Relaxed structures from a DFT study of the reaction Si2Cl6(g) → Si2Cl5* + Cl* (dissociative adsorption; the two halves go to facing atoms of two dimer rows) at whichever two nearby dimer atoms give the lowest path (bare Ge and bare Ge) on clean Ge(001)-2×1

They can include metastable forms and reference structures, such as a clean host or a free molecule. Learned potentials proposed many of the starting structures, and made any amorphous part.

A slab (Cl6Ge112H32Si2), relaxed in r2SCAN+rVV10 with the first 64 atoms held:
152
Lattice="16.001 0 0 0 16.001 0 0 0 27.5" pbc="T T F"
H 2 0.829 6
H 6 0.829 6
H 10.001 0.829 6
H 14.001 0.829 6
H 2 3.171 6
H 6 3.171 6
H 10.001 3.171 6
H 14.001 3.171 6
H 2 4.829 6
H 6 4.829 6
H 10.001 4.829 6
H 14.001 4.829 6
H 2 7.171 6
H 6 7.171 6
H 10.001 7.171 6
H 14.001 7.171 6
H 2 8.83 6
H 6 8.83 6
H 10.001 8.83 6
H 14.001 8.83 6
H 2 11.172 6
H 6 11.172 6
H 10.001 11.172 6
H 14.001 11.172 6
H 2 12.83 6
H 6 12.83 6
H 10.001 12.83 6
H 14.001 12.83 6
H 2 15.172 6
H 6 15.172 6
H 10.001 15.172 6
H 14.001 15.172 6
Ge 2 2 7
Ge 6 2 7
Ge 10.001 2 7
Ge 14.001 2 7
Ge 2 6 7
Ge 6 6 7
Ge 10.001 6 7
Ge 14.001 6 7
Ge 2 10.001 7
Ge 6 10.001 7
Ge 10.001 10.001 7
Ge 14.001 10.001 7
Ge 2 14.001 7
Ge 6 14.001 7
Ge 10.001 14.001 7
Ge 14.001 14.001 7
Ge 0 2 8.414
Ge 4 2 8.414
Ge 8.001 2 8.414
Ge 12.001 2 8.414
Ge 0 6 8.414
Ge 4 6 8.414
Ge 8.001 6 8.414
Ge 12.001 6 8.414
Ge 0 10.001 8.414
Ge 4 10.001 8.414
Ge 8.001 10.001 8.414
Ge 12.001 10.001 8.414
Ge 0 14.001 8.414
Ge 4 14.001 8.414
Ge 8.001 14.001 8.414
Ge 12.001 14.001 8.414
Ge 4.064 -0.001 9.825
Ge 7.986 0.002 9.822
Ge 12.062 0.001 9.821
Ge 15.989 -0.001 9.827
Ge 4.01 4 9.828
Ge 7.936 4.001 9.823
Ge 12.012 4 9.825
Ge 15.935 4.001 9.825
Ge 4.069 7.999 9.822
Ge 7.991 8.001 9.825
Ge 12.062 7.999 9.821
Ge 15.989 8.001 9.825
Ge 4.018 12.002 9.823
Ge 7.938 12 9.823
Ge 12.012 12 9.823
Ge 15.938 12.001 9.823
Ge 10.029 0.006 11.14
Ge 1.963 4.001 11.15
Ge 9.966 4.002 11.144
Ge 2.038 7.999 11.14
Ge 10.036 8.005 11.148
Ge 1.973 12.005 11.138
Ge 9.967 11.999 11.145
Ge 2.034 15.998 11.15
Ge 6.032 0.001 11.329
Ge 14.027 0.002 11.324
Ge 5.97 4.001 11.329
Ge 13.969 3.999 11.331
Ge 6.035 8 11.329
Ge 14.026 7.993 11.322
Ge 5.973 12.002 11.331
Ge 13.969 11.999 11.325
Ge 1.998 1.998 12.54
Ge 10 2.002 12.536
Ge 1.998 6.006 12.541
Ge 10 6.002 12.533
Ge 2.014 10.006 12.519
Ge 10.009 10.004 12.545
Ge 1.999 13.994 12.544
Ge 9.995 14.006 12.521
Ge 6.002 2.002 12.789
Ge 13.999 1.997 12.791
Ge 6.001 6.001 12.792
Ge 13.998 5.999 12.793
Ge 6.01 10 12.79
Ge 13.989 9.991 12.774
Ge 6.008 14.003 12.792
Ge 13.988 14.004 12.779
Ge 3.916 1.876 14.126
Ge 11.914 1.865 14.131
Ge 0.083 2.122 14.133
Ge 8.086 2.129 14.13
Ge 0.081 5.864 14.136
Ge 8.087 5.87 14.128
Ge 3.916 6.135 14.132
Ge 11.911 6.127 14.129
Ge 3.922 9.869 14.121
Ge 11.923 9.866 14.141
Ge 0.085 10.092 14.073
Ge 8.092 10.132 14.136
Ge 0.065 13.888 14.116
Ge 8.095 13.869 14.129
Ge 3.924 14.141 14.133
Ge 11.899 14.129 14.105
Ge 8.991 -0.001 14.913
Ge 3.014 4.005 14.912
Ge 11.013 3.996 14.915
Ge 0.982 7.992 14.922
Ge 8.987 7.999 14.915
Ge 3.056 12.003 14.914
Ge 11.027 11.998 14.925
Ge 0.979 15.996 14.931
Ge 0.627 11.974 15.625
Ge 3.381 0.009 15.747
Ge 0.625 3.993 15.743
Ge 8.622 4 15.744
Ge 3.38 8.008 15.749
Ge 11.383 15.988 15.739
Ge 11.377 7.995 15.75
Ge 8.629 12.002 15.756
Cl 13.651 12.931 17.221
Cl 14.521 9.687 17.448
Cl 1.39 13.979 18.296
Cl 2.201 10.688 18.438
Si 14.623 11.52 18.352
Si 0.821 12.118 18.938
Cl 13.527 11.355 20.07
Cl 0.867 12.218 20.983

A slab (Cl6Ge112H32Si2), relaxed in r2SCAN+rVV10 with the first 64 atoms held:
152
Lattice="16.001 0 0 0 16.001 0 0 0 27.5" pbc="T T F"
H 2 0.829 6
H 6 0.829 6
H 10.001 0.829 6
H 14.001 0.829 6
H 2 3.171 6
H 6 3.171 6
H 10.001 3.171 6
H 14.001 3.171 6
H 2 4.829 6
H 6 4.829 6
H 10.001 4.829 6
H 14.001 4.829 6
H 2 7.171 6
H 6 7.171 6
H 10.001 7.171 6
H 14.001 7.171 6
H 2 8.83 6
H 6 8.83 6
H 10.001 8.83 6
H 14.001 8.83 6
H 2 11.172 6
H 6 11.172 6
H 10.001 11.172 6
H 14.001 11.172 6
H 2 12.83 6
H 6 12.83 6
H 10.001 12.83 6
H 14.001 12.83 6
H 2 15.172 6
H 6 15.172 6
H 10.001 15.172 6
H 14.001 15.172 6
Ge 2 2 7
Ge 6 2 7
Ge 10.001 2 7
Ge 14.001 2 7
Ge 2 6 7
Ge 6 6 7
Ge 10.001 6 7
Ge 14.001 6 7
Ge 2 10.001 7
Ge 6 10.001 7
Ge 10.001 10.001 7
Ge 14.001 10.001 7
Ge 2 14.001 7
Ge 6 14.001 7
Ge 10.001 14.001 7
Ge 14.001 14.001 7
Ge 0 2 8.414
Ge 4 2 8.414
Ge 8.001 2 8.414
Ge 12.001 2 8.414
Ge 0 6 8.414
Ge 4 6 8.414
Ge 8.001 6 8.414
Ge 12.001 6 8.414
Ge 0 10.001 8.414
Ge 4 10.001 8.414
Ge 8.001 10.001 8.414
Ge 12.001 10.001 8.414
Ge 0 14.001 8.414
Ge 4 14.001 8.414
Ge 8.001 14.001 8.414
Ge 12.001 14.001 8.414
Ge 4.066 0 9.826
Ge 7.989 0 9.826
Ge 12.066 0 9.823
Ge 15.993 0 9.83
Ge 4.012 4 9.825
Ge 7.938 3.999 9.821
Ge 12.011 4 9.825
Ge 15.934 3.999 9.822
Ge 4.062 8 9.823
Ge 7.989 8.001 9.823
Ge 12.063 8 9.823
Ge 15.982 8.002 9.821
Ge 4.014 12 9.826
Ge 7.939 12.002 9.821
Ge 12.015 12.002 9.822
Ge 15.937 12.001 9.824
Ge 10.035 0.002 11.145
Ge 1.963 3.997 11.142
Ge 9.965 4.002 11.146
Ge 2.024 8.004 11.135
Ge 10.033 8.002 11.144
Ge 1.967 12 11.147
Ge 9.971 12.006 11.141
Ge 2.039 0.001 11.156
Ge 6.032 -0.001 11.333
Ge 14.033 0 11.33
Ge 5.973 3.995 11.324
Ge 13.967 3.998 11.328
Ge 6.032 8.001 11.325
Ge 14.029 7.999 11.33
Ge 5.974 12.004 11.325
Ge 13.969 12.003 11.328
Ge 2.004 2.007 12.547
Ge 10 2.002 12.536
Ge 1.987 6.006 12.517
Ge 9.994 6.003 12.537
Ge 2 9.994 12.535
Ge 10.007 10.006 12.527
Ge 2.005 13.995 12.544
Ge 10.002 14.003 12.535
Ge 6.002 2 12.793
Ge 14.002 1.999 12.791
Ge 6.01 5.995 12.777
Ge 13.994 5.997 12.789
Ge 6.015 10.004 12.779
Ge 13.996 10.002 12.786
Ge 6.005 13.999 12.796
Ge 14.002 14.001 12.792
Ge 3.921 1.871 14.142
Ge 11.915 1.871 14.13
Ge 0.085 2.13 14.134
Ge 8.088 2.126 14.131
Ge 0.079 5.858 14.123
Ge 8.082 5.869 14.136
Ge 3.91 6.098 14.075
Ge 11.909 6.13 14.128
Ge 3.928 9.89 14.102
Ge 11.914 9.873 14.127
Ge 0.078 10.136 14.126
Ge 8.1 10.135 14.117
Ge 0.087 13.869 14.131
Ge 8.092 13.864 14.133
Ge 3.92 14.127 14.139
Ge 11.916 14.131 14.129
Ge 0.988 -0.001 14.913
Ge 3.022 3.998 14.936
Ge 11.012 4 14.917
Ge 0.942 7.997 14.903
Ge 8.985 8 14.912
Ge 3.026 11.996 14.937
Ge 11.013 12.002 14.914
Ge 8.988 15.997 14.916
Ge 3.363 7.984 15.622
Ge 11.379 0.001 15.744
Ge 8.62 3.997 15.747
Ge 11.377 8.002 15.744
Ge 0.62 11.999 15.748
Ge 8.624 11.992 15.75
Ge 3.376 15.999 15.746
Ge 0.617 3.999 15.758
Cl 6.246 9.176 17.13
Cl 5.093 5.481 17.612
Cl 3.244 10.356 18.155
Cl 1.987 6.479 18.457
Si 4.734 8.992 18.505
Si 3.987 6.773 18.755
Cl 5.573 9.553 20.286
Cl 4.33 6.24 20.699

A slab (Cl6Ge112H32Si2), relaxed in r2SCAN+rVV10 with the first 64 atoms held:
152
Lattice="16.001 0 0 0 16.001 0 0 0 27.5" pbc="T T F"
H 2 0.829 6
H 6 0.829 6
H 10.001 0.829 6
H 14.001 0.829 6
H 2 3.171 6
H 6 3.171 6
H 10.001 3.171 6
H 14.001 3.171 6
H 2 4.829 6
H 6 4.829 6
H 10.001 4.829 6
H 14.001 4.829 6
H 2 7.171 6
H 6 7.171 6
H 10.001 7.171 6
H 14.001 7.171 6
H 2 8.83 6
H 6 8.83 6
H 10.001 8.83 6
H 14.001 8.83 6
H 2 11.172 6
H 6 11.172 6
H 10.001 11.172 6
H 14.001 11.172 6
H 2 12.83 6
H 6 12.83 6
H 10.001 12.83 6
H 14.001 12.83 6
H 2 15.172 6
H 6 15.172 6
H 10.001 15.172 6
H 14.001 15.172 6
Ge 2 2 7
Ge 6 2 7
Ge 10.001 2 7
Ge 14.001 2 7
Ge 2 6 7
Ge 6 6 7
Ge 10.001 6 7
Ge 14.001 6 7
Ge 2 10.001 7
Ge 6 10.001 7
Ge 10.001 10.001 7
Ge 14.001 10.001 7
Ge 2 14.001 7
Ge 6 14.001 7
Ge 10.001 14.001 7
Ge 14.001 14.001 7
Ge 0 2 8.414
Ge 4 2 8.414
Ge 8.001 2 8.414
Ge 12.001 2 8.414
Ge 0 6 8.414
Ge 4 6 8.414
Ge 8.001 6 8.414
Ge 12.001 6 8.414
Ge 0 10.001 8.414
Ge 4 10.001 8.414
Ge 8.001 10.001 8.414
Ge 12.001 10.001 8.414
Ge 0 14.001 8.414
Ge 4 14.001 8.414
Ge 8.001 14.001 8.414
Ge 12.001 14.001 8.414
Ge 4.065 0 9.824
Ge 7.989 0 9.825
Ge 12.067 -0.001 9.823
Ge 15.991 0.001 9.825
Ge 4.012 4 9.825
Ge 7.937 4.001 9.825
Ge 12.011 4.001 9.826
Ge 15.934 4 9.823
Ge 4.064 8 9.823
Ge 7.988 8 9.825
Ge 12.064 7.999 9.823
Ge 15.986 8.003 9.822
Ge 4.013 12 9.824
Ge 7.937 12.001 9.824
Ge 12.016 12.003 9.822
Ge 15.938 12.001 9.824
Ge 2.035 0.006 11.147
Ge 10.036 0.001 11.142
Ge 1.965 4.003 11.141
Ge 9.966 4.004 11.149
Ge 2.029 8.008 11.138
Ge 10.034 7.999 11.144
Ge 1.968 12.002 11.145
Ge 9.972 12.006 11.14
Ge 14.034 -0.001 11.329
Ge 5.969 3.998 11.33
Ge 13.968 4.001 11.33
Ge 6.031 7.996 11.329
Ge 14.031 8.001 11.328
Ge 5.969 11.998 11.329
Ge 13.97 12.002 11.329
Ge 6.032 15.998 11.33
Ge 2.004 2.008 12.539
Ge 10.005 1.999 12.532
Ge 1.991 6.009 12.519
Ge 9.993 6.003 12.545
Ge 2.001 10.002 12.538
Ge 10.006 10.006 12.521
Ge 2.002 14.004 12.531
Ge 10.001 14.003 12.535
Ge 6.002 1.997 12.789
Ge 14.005 1.999 12.788
Ge 5.998 5.996 12.794
Ge 13.996 6.002 12.79
Ge 6.001 9.996 12.787
Ge 13.997 10.001 12.787
Ge 6.001 13.997 12.792
Ge 14.001 14.001 12.792
Ge 3.918 1.869 14.133
Ge 11.92 1.868 14.125
Ge 0.088 2.13 14.131
Ge 8.091 2.112 14.122
Ge 0.084 5.867 14.121
Ge 8.081 5.855 14.141
Ge 3.896 6.128 14.104
Ge 11.913 6.14 14.135
Ge 3.918 9.864 14.135
Ge 11.911 9.869 14.125
Ge 0.082 10.13 14.126
Ge 8.101 10.117 14.098
Ge 0.089 13.871 14.127
Ge 8.087 13.855 14.132
Ge 3.913 14.126 14.127
Ge 11.913 14.131 14.13
Ge 0.99 0 14.913
Ge 3.012 4 14.918
Ge 11.026 4.001 14.903
Ge 0.977 7.998 14.905
Ge 8.975 7.988 14.931
Ge 3.017 11.995 14.915
Ge 11.012 11.998 14.911
Ge 8.987 15.985 14.915
Ge 11.379 0.001 15.743
Ge 0.617 4.003 15.747
Ge 8.643 3.975 15.735
Ge 3.365 7.983 15.732
Ge 0.625 11.999 15.739
Ge 8.62 11.974 15.735
Ge 3.38 15.998 15.743
Ge 11.382 8.008 15.76
Cl 5.309 4.677 17.355
Cl 6.821 8.533 17.376
Cl 8.988 6.387 18.666
Si 7.19 7.285 18.955
Si 5.506 5.679 19.125
Cl 3.75 6.581 19.593
Cl 6.024 4.364 20.584
Cl 7.223 8.373 20.67

A slab (Cl6Ge112H32Si2), relaxed in r2SCAN+rVV10 with the first 64 atoms held:
152
Lattice="16.001 0 0 0 16.001 0 0 0 27.5" pbc="T T F"
H 2 0.829 6
H 6 0.829 6
H 10.001 0.829 6
H 14.001 0.829 6
H 2 3.171 6
H 6 3.171 6
H 10.001 3.171 6
H 14.001 3.171 6
H 2 4.829 6
H 6 4.829 6
H 10.001 4.829 6
H 14.001 4.829 6
H 2 7.171 6
H 6 7.171 6
H 10.001 7.171 6
H 14.001 7.171 6
H 2 8.83 6
H 6 8.83 6
H 10.001 8.83 6
H 14.001 8.83 6
H 2 11.172 6
H 6 11.172 6
H 10.001 11.172 6
H 14.001 11.172 6
H 2 12.83 6
H 6 12.83 6
H 10.001 12.83 6
H 14.001 12.83 6
H 2 15.172 6
H 6 15.172 6
H 10.001 15.172 6
H 14.001 15.172 6
Ge 2 2 7
Ge 6 2 7
Ge 10.001 2 7
Ge 14.001 2 7
Ge 2 6 7
Ge 6 6 7
Ge 10.001 6 7
Ge 14.001 6 7
Ge 2 10.001 7
Ge 6 10.001 7
Ge 10.001 10.001 7
Ge 14.001 10.001 7
Ge 2 14.001 7
Ge 6 14.001 7
Ge 10.001 14.001 7
Ge 14.001 14.001 7
Ge 0 2 8.414
Ge 4 2 8.414
Ge 8.001 2 8.414
Ge 12.001 2 8.414
Ge 0 6 8.414
Ge 4 6 8.414
Ge 8.001 6 8.414
Ge 12.001 6 8.414
Ge 0 10.001 8.414
Ge 4 10.001 8.414
Ge 8.001 10.001 8.414
Ge 12.001 10.001 8.414
Ge 0 14.001 8.414
Ge 4 14.001 8.414
Ge 8.001 14.001 8.414
Ge 12.001 14.001 8.414
Ge 4.065 0 9.825
Ge 7.993 0.001 9.831
Ge 12.061 0 9.829
Ge 15.988 0 9.828
Ge 4.018 3.999 9.823
Ge 7.941 3.999 9.824
Ge 12.018 3.997 9.821
Ge 15.945 3.999 9.822
Ge 4.062 8.001 9.826
Ge 7.974 7.998 9.819
Ge 12.047 8.001 9.824
Ge 15.991 8.001 9.824
Ge 4.016 12.002 9.823
Ge 7.937 12.004 9.82
Ge 12.017 12.004 9.818
Ge 15.946 12.003 9.82
Ge 2.033 0 11.148
Ge 1.974 3.999 11.143
Ge 9.978 3.993 11.14
Ge 2.033 8.002 11.149
Ge 10.01 7.994 11.14
Ge 1.972 12.001 11.145
Ge 9.974 12.003 11.13
Ge 10.036 15.999 11.164
Ge 6.032 0 11.333
Ge 14.028 0.001 11.336
Ge 5.972 4.001 11.331
Ge 13.976 3.993 11.322
Ge 6.027 8.002 11.338
Ge 14.022 8.001 11.314
Ge 5.971 12.001 11.329
Ge 13.977 12.012 11.318
Ge 2 2.002 12.536
Ge 2.003 5.997 12.532
Ge 9.962 5.988 12.512
Ge 1.997 10.004 12.538
Ge 9.945 10.007 12.493
Ge 2.002 13.999 12.537
Ge 10.003 13.987 12.542
Ge 9.998 2.006 12.552
Ge 6 2.001 12.793
Ge 14.004 2.003 12.798
Ge 6.004 5.995 12.797
Ge 14.03 6 12.77
Ge 6.004 10.01 12.795
Ge 14.028 10.006 12.761
Ge 6.005 14 12.793
Ge 14.005 13.999 12.798
Ge 11.893 9.999 14.002
Ge 3.912 1.877 14.131
Ge 11.918 1.867 14.147
Ge 0.09 2.133 14.133
Ge 8.08 2.135 14.147
Ge 0.099 5.872 14.127
Ge 8.105 5.865 14.11
Ge 11.914 6.011 14.054
Ge 3.913 6.134 14.132
Ge 3.914 9.874 14.13
Ge 0.089 10.13 14.135
Ge 8.103 10.148 14.111
Ge 0.09 13.868 14.136
Ge 8.091 13.863 14.136
Ge 3.916 14.129 14.131
Ge 11.912 14.137 14.132
Ge 0.99 0 14.917
Ge 8.987 -0.001 14.912
Ge 3.011 4.007 14.922
Ge 0.992 8.002 14.919
Ge 3.015 12.001 14.923
Ge 10.959 3.956 14.97
Ge 10.982 12.043 14.994
Ge 8.654 8.006 15.204
Ge 11.169 8.022 15.263
Ge 3.379 0.002 15.742
Ge 11.373 15.996 15.747
Ge 0.617 4.006 15.751
Ge 8.567 4.017 15.771
Ge 3.384 8.005 15.754
Ge 0.62 11.998 15.756
Ge 8.56 11.993 15.787
Cl 14.234 7.78 17.146
Cl 7.956 7.979 17.286
Si 12.192 8.039 17.395
Cl 12.756 11.598 17.466
Cl 11.489 6.526 18.588
Si 12.017 10.034 18.614
Cl 10.087 10.462 19.063
Cl 13.134 9.959 20.311

A slab (Cl6Ge112H32Si2), relaxed in r2SCAN+rVV10 with the first 64 atoms held:
152
Lattice="16.001 0 0 0 16.001 0 0 0 27.5" pbc="T T F"
H 2 0.829 6
H 6 0.829 6
H 10.001 0.829 6
H 14.001 0.829 6
H 2 3.171 6
H 6 3.171 6
H 10.001 3.171 6
H 14.001 3.171 6
H 2 4.829 6
H 6 4.829 6
H 10.001 4.829 6
H 14.001 4.829 6
H 2 7.171 6
H 6 7.171 6
H 10.001 7.171 6
H 14.001 7.171 6
H 2 8.83 6
H 6 8.83 6
H 10.001 8.83 6
H 14.001 8.83 6
H 2 11.172 6
H 6 11.172 6
H 10.001 11.172 6
H 14.001 11.172 6
H 2 12.83 6
H 6 12.83 6
H 10.001 12.83 6
H 14.001 12.83 6
H 2 15.172 6
H 6 15.172 6
H 10.001 15.172 6
H 14.001 15.172 6
Ge 2 2 7
Ge 6 2 7
Ge 10.001 2 7
Ge 14.001 2 7
Ge 2 6 7
Ge 6 6 7
Ge 10.001 6 7
Ge 14.001 6 7
Ge 2 10.001 7
Ge 6 10.001 7
Ge 10.001 10.001 7
Ge 14.001 10.001 7
Ge 2 14.001 7
Ge 6 14.001 7
Ge 10.001 14.001 7
Ge 14.001 14.001 7
Ge 0 2 8.414
Ge 4 2 8.414
Ge 8.001 2 8.414
Ge 12.001 2 8.414
Ge 0 6 8.414
Ge 4 6 8.414
Ge 8.001 6 8.414
Ge 12.001 6 8.414
Ge 0 10.001 8.414
Ge 4 10.001 8.414
Ge 8.001 10.001 8.414
Ge 12.001 10.001 8.414
Ge 0 14.001 8.414
Ge 4 14.001 8.414
Ge 8.001 14.001 8.414
Ge 12.001 14.001 8.414
Ge 4.048 0.003 9.817
Ge 7.977 0.002 9.816
Ge 15.981 0.001 9.823
Ge 4.017 4.001 9.83
Ge 7.942 4 9.829
Ge 12.01 3.995 9.828
Ge 15.94 4.002 9.821
Ge 4.055 7.998 9.82
Ge 7.985 8 9.823
Ge 12.057 8.002 9.828
Ge 15.982 8.002 9.828
Ge 4.013 12.001 9.824
Ge 7.963 11.999 9.827
Ge 12.035 12.001 9.816
Ge 15.941 12 9.826
Ge 12.056 15.999 9.825
Ge 2.023 0.002 11.144
Ge 1.967 4.005 11.146
Ge 2.029 8 11.146
Ge 10.006 11.975 11.145
Ge 10.012 15.998 11.139
Ge 9.969 3.998 11.159
Ge 10.021 7.982 11.151
Ge 1.971 11.998 11.15
Ge 6.016 0.023 11.311
Ge 14.027 0.002 11.33
Ge 5.976 4.016 11.338
Ge 13.974 4.009 11.321
Ge 6.022 7.981 11.317
Ge 14.026 8.003 11.334
Ge 5.986 11.997 11.313
Ge 13.977 11.995 11.339
Ge 1.998 2.002 12.533
Ge 10.004 1.983 12.547
Ge 2 6.002 12.541
Ge 9.975 5.987 12.544
Ge 2 9.998 12.542
Ge 10.058 9.986 12.534
Ge 1.997 14.003 12.533
Ge 10.053 13.987 12.505
Ge 5.95 14.014 12.746
Ge 5.992 2.01 12.792
Ge 14.008 2.011 12.777
Ge 6.021 6.007 12.819
Ge 13.985 6 12.79
Ge 5.968 9.993 12.758
Ge 13.986 9.996 12.809
Ge 14.005 14.005 12.791
Ge 8.084 9.889 14.034
Ge 8.061 14.091 14.038
Ge 3.907 1.882 14.129
Ge 11.929 1.909 14.119
Ge 0.085 2.136 14.128
Ge 8.07 2.198 14.145
Ge 0.077 5.875 14.125
Ge 8.124 5.93 14.135
Ge 3.92 6.141 14.134
Ge 11.902 6.167 14.121
Ge 3.913 9.864 14.141
Ge 0.082 10.126 14.13
Ge 0.087 13.873 14.132
Ge 3.901 14.141 14.136
Ge 11.908 14.152 14.108
Ge 11.901 9.829 14.16
Ge 0.983 0.006 14.915
Ge 9.08 0.131 14.94
Ge 3.011 4.016 14.915
Ge 11.003 4.036 14.895
Ge 0.984 7.999 14.92
Ge 3.02 11.999 14.917
Ge 8.9 11.994 14.934
Ge 11.395 12.015 15.241
Ge 8.907 7.95 15.333
Ge 3.376 0.015 15.749
Ge 11.469 0.03 15.737
Ge 0.621 4.007 15.74
Ge 8.624 4.055 15.741
Ge 0.628 11.999 15.743
Ge 3.379 7.998 15.762
Ge 11.442 7.978 15.827
Cl 7.827 8.029 17.261
Cl 8.008 11.778 17.575
Si 11.537 12.187 17.615
Cl 12.981 13.508 18.237
Cl 9.035 14.828 18.347
Cl 11.875 10.373 18.512
Si 9.496 12.854 18.582
Cl 9.333 12.373 20.546

A slab (Cl6Ge112H32Si2), relaxed in r2SCAN+rVV10 with the first 64 atoms held:
152
Lattice="16.001 0 0 0 16.001 0 0 0 27.5" pbc="T T F"
H 2 0.829 6
H 6 0.829 6
H 10.001 0.829 6
H 14.001 0.829 6
H 2 3.171 6
H 6 3.171 6
H 10.001 3.171 6
H 14.001 3.171 6
H 2 4.829 6
H 6 4.829 6
H 10.001 4.829 6
H 14.001 4.829 6
H 2 7.171 6
H 6 7.171 6
H 10.001 7.171 6
H 14.001 7.171 6
H 2 8.83 6
H 6 8.83 6
H 10.001 8.83 6
H 14.001 8.83 6
H 2 11.172 6
H 6 11.172 6
H 10.001 11.172 6
H 14.001 11.172 6
H 2 12.83 6
H 6 12.83 6
H 10.001 12.83 6
H 14.001 12.83 6
H 2 15.172 6
H 6 15.172 6
H 10.001 15.172 6
H 14.001 15.172 6
Ge 2 2 7
Ge 6 2 7
Ge 10.001 2 7
Ge 14.001 2 7
Ge 2 6 7
Ge 6 6 7
Ge 10.001 6 7
Ge 14.001 6 7
Ge 2 10.001 7
Ge 6 10.001 7
Ge 10.001 10.001 7
Ge 14.001 10.001 7
Ge 2 14.001 7
Ge 6 14.001 7
Ge 10.001 14.001 7
Ge 14.001 14.001 7
Ge 0 2 8.414
Ge 4 2 8.414
Ge 8.001 2 8.414
Ge 12.001 2 8.414
Ge 0 6 8.414
Ge 4 6 8.414
Ge 8.001 6 8.414
Ge 12.001 6 8.414
Ge 0 10.001 8.414
Ge 4 10.001 8.414
Ge 8.001 10.001 8.414
Ge 12.001 10.001 8.414
Ge 0 14.001 8.414
Ge 4 14.001 8.414
Ge 8.001 14.001 8.414
Ge 12.001 14.001 8.414
Ge 4.065 0 9.825
Ge 7.992 0 9.831
Ge 12.061 0 9.829
Ge 15.987 0 9.829
Ge 4.015 3.999 9.824
Ge 7.936 3.998 9.821
Ge 12.015 3.997 9.819
Ge 15.945 3.998 9.82
Ge 4.063 8 9.826
Ge 7.974 8.003 9.819
Ge 12.047 8 9.823
Ge 15.991 8.001 9.824
Ge 4.017 12.002 9.823
Ge 7.939 12.002 9.824
Ge 12.017 12.004 9.82
Ge 15.944 12.002 9.822
Ge 2.033 0.001 11.147
Ge 1.971 3.999 11.145
Ge 9.972 3.995 11.132
Ge 2.033 8.001 11.148
Ge 10.011 8.007 11.14
Ge 1.973 12.003 11.143
Ge 9.977 12.007 11.139
Ge 10.036 0.003 11.165
Ge 6.033 0 11.334
Ge 14.027 -0.001 11.337
Ge 5.97 4.001 11.329
Ge 13.976 3.99 11.317
Ge 6.027 8 11.338
Ge 14.022 8.001 11.313
Ge 5.971 12 11.331
Ge 13.974 12.01 11.322
Ge 2.001 2.001 12.538
Ge 10.001 2.012 12.549
Ge 1.998 5.998 12.535
Ge 9.945 5.994 12.491
Ge 2.003 10.006 12.533
Ge 9.959 10.014 12.513
Ge 2 14.001 12.535
Ge 9.995 13.993 12.549
Ge 6.004 2.002 12.793
Ge 14.003 2.003 12.797
Ge 6.004 5.992 12.797
Ge 14.028 5.996 12.761
Ge 6.004 10.007 12.796
Ge 14.028 10.001 12.768
Ge 6 14 12.795
Ge 14.001 13.998 12.801
Ge 11.893 6.001 14
Ge 3.916 1.873 14.131
Ge 11.914 1.865 14.137
Ge 0.089 2.13 14.134
Ge 8.086 2.141 14.143
Ge 0.09 5.868 14.133
Ge 8.104 5.855 14.111
Ge 3.913 6.131 14.13
Ge 3.914 9.869 14.132
Ge 11.912 9.991 14.055
Ge 0.096 10.127 14.127
Ge 8.104 10.136 14.112
Ge 0.09 13.866 14.134
Ge 8.081 13.867 14.145
Ge 3.911 14.128 14.13
Ge 11.913 14.137 14.145
Ge 8.985 0.004 14.914
Ge 3.014 4.002 14.919
Ge 0.989 7.997 14.916
Ge 3.011 11.996 14.919
Ge 0.988 15.999 14.917
Ge 10.981 3.961 14.995
Ge 10.956 12.046 14.97
Ge 8.653 7.996 15.205
Ge 11.169 7.979 15.261
Ge 3.378 0 15.743
Ge 11.372 0.006 15.749
Ge 0.62 4 15.753
Ge 8.56 4.014 15.789
Ge 3.383 7.999 15.756
Ge 0.617 11.993 15.751
Ge 8.564 11.985 15.774
Cl 14.237 8.204 17.147
Cl 7.967 8.022 17.291
Si 12.192 7.964 17.392
Cl 12.721 4.403 17.479
Si 12.002 5.979 18.625
Cl 11.499 9.494 18.57
Cl 10.073 5.569 19.094
Cl 13.134 6.056 20.312
